DFT results

Calculations on RbSe6 (rubidium selenide) (space group C2/c, No. 15) with r²SCAN+rVV10 yield a volume of 28.7 Å³ per atom.